Computed values

orthorhombic SbNO2Cl6 (space group Cmmm) | r2SCAN+D3(BJ) | V/N 23.7 Å3/atom